DFT results

| compound | space group | method | remark | ΔE_mix vs. I4/m TaAu4 and I4/m ScAu4 [meV per atom] |
|---|---|---|---|---|
| Sc-Ta-Au compound ScTaAu8 | P4/m | SG4 | doubtful | -26.43 |